r2SCAN and HSE06 run on olivine-type Mn2SiS4 finished: frequency of the strongest IR mode = 536 cm⁻¹, highest infrared intensity among the vibrational modes = 720 km/mol, infrared intensity sum = 3135 km/mol, highest LO frequency of the IR-active modes = 582 cm⁻¹
r2SCAN + spin-orbit coupling run on GeTe2 (space group I-42d), positive charge carriers (holes) (remark: The undoped crystal's own electrons and holes change the coefficient by 10 μV/K or more up to 10¹⁹ per cm³ at 600 K and up to 10²⁰ at 900 K, and the second set's often at heavier doping and lower temperature too. Those values, of which some even have their sign reversed, hang on the gap, and on giving electrons and holes the same relaxation time. r2SCAN usually makes a gap too narrow. HSE06 gives these bands a gap of 0.61 eV) finished: maximum PF/τ at 300 K = 7.5 ×10¹⁰ W/(m K² s), maximum PF/τ at 600 K = 25 ×10¹⁰ W/(m K² s), maximum PF/τ at 900 K = 40 ×10¹⁰ W/(m K² s)
r2SCAN + spin-orbit coupling run on AuAsTe (space group Pca2_1) (remark: The undoped crystal's own electrons and holes change the coefficient by 10 μV/K or more up to 10¹⁸ per cm³ at 600 K and up to 10¹⁹ at 900 K, and the second set's often at heavier doping and lower temperature too. Those values, of which some even have their sign reversed, hang on the gap, and on giving electrons and holes the same relaxation time. r2SCAN usually makes a gap too narrow. HSE06 gives these bands a gap of 0.72 eV) finished: Seebeck coefficient at zero doping and 300 K with 1/τ(E) ∝ DOS(E) = -560 uV/K, Seebeck coefficient at zero doping and 600 K with 1/τ(E) ∝ DOS(E) = -342 uV/K, Seebeck coefficient at zero doping and 900 K with 1/τ(E) ∝ DOS(E) = -226 uV/K
r2SCAN+U run on BiMnO(PO4) (space group P-1) finished: specific isochoric heat capacity cv at T = 298 K = 0.382 J g⁻¹ K⁻¹
r2SCAN+U run on ZnCoFe4O8 (space group F-43m), at 300 K finished: size of cubic forces relative to harmonic forces in per cent for classical thermal motion = 17, Γ_4ph as a percentage of Γ_total for heat-carrying phonons = 5, wave-like tunneling share of κL in percent = 3
PBEsol + spin-orbit coupling run on Hf2N (space group P-3m1) finished: superconducting transition temperature for μ* = 0.10 = 4.6 K, superconducting transition temperature for μ* = 0.16 = 2.1 K
HSE06 + spin-orbit coupling run on Ba2SrWO6 (space group C2/m), electrons finished: maximum PF/τ at 300 K = 12 ×10¹⁰ W/(m K² s), maximum PF/τ at 600 K = 34 ×10¹⁰ W/(m K² s), maximum PF/τ at 900 K = 48 ×10¹⁰ W/(m K² s)
r2SCAN+U run on β-LiFePO4, temperature: 300 K finished: grain-interior phonon thermal conductivity parallel to a at 100 nm grain size = 5.2 W m-1 K-1, lattice contribution to the thermal conductivity along b within one grain of size 100 nm = 4.8 W m-1 K-1, intragrain lattice thermal conductivity along c for a grain size of 100 nm = 5.3 W m-1 K-1
r2SCAN+rVV10 run on AgGaSiSe4 (space group I-4), temperature: 300 K finished: size of cubic forces relative to harmonic forces in per cent for classical thermal motion = 18, Γ_4ph as a percentage of Γ_total for heat-carrying phonons = 16, wave-like tunneling share of κL in percent = 4
HSE06 + spin-orbit coupling run on Bi4V2O11 (space group Cm), free carriers (electrons) finished: Seebeck coefficient α for a doping density of 1e+18/cm³ at 900 K = -722 uV/K, Seebeck coefficient α for a doping density of 1e+19/cm³ at 900 K = -524 uV/K, Seebeck coefficient α for a doping density of 1e+20/cm³ at 900 K = -327 uV/K, Seebeck coefficient α for a doping density of 1e+21/cm³ at 900 K = -144 uV/K
r²SCAN run on Na2Cu(NO3)4 (space group P21/c) finished: Na-projected ⟨ωph⟩ = 160 cm⁻¹, Cu-projected ⟨ωph⟩ = 201 cm⁻¹, N-projected ⟨ωph⟩ = 938 cm⁻¹, O-projected ⟨ωph⟩ = 480 cm⁻¹
r²SCAN run on hexagonal tungsten bronze-type AlF3 finished: electronic contribution to the dielectric constant = 1.80, lattice contribution to the static dielectric constant = 2.38, index of refraction (n) = 1.34, optical anisotropy Δn = 0.008, reflectivity below the band gap = 0.021, clamped-ion polarisability = 2.46 Å³ per formula unit; vs experiment: AlF3 (R-3c): refractive index = 1.38 (average index)
r²SCAN run on double perovskite Sr2YbSbO6, temperature: 600 K finished: upper cut-off frequency enclosing 50% of the integrated spectral thermal conductivity κ(ω) = 57 cm⁻¹, upper cut-off frequency enclosing 90% of the integrated spectral thermal conductivity κ(ω) = 171 cm⁻¹
r2SCAN+rVV10 run on Te2SeO7 (space group Pmn21) (remark: without LO-TO splitting) finished: maximum zone-center phonon frequency (no LO-TO splitting) = 906 cm⁻¹
r2SCAN+rVV10 run on ZnSnSbP (space group Cc), at 300 K finished: κL = 13 W m-1 K-1, phonon thermal conductivity of the isotopically pure crystal = 14 W m-1 K-1, lattice thermal conductivity including grain-boundary scattering (100 nm grains) = 5.5 W m-1 K-1, lattice thermal diffusivity = 9.2 mm²/s, volumetric specific heat at constant volume = 1.46 MJ/(m³ K), anharmonic phonon linewidth as a percentage of phonon frequency (weighted by heat capacity) = 0.53
r²SCAN run on hcp Hf (space group P63/mmc) finished: frequency of the strongest Raman-active phonon = 87 cm⁻¹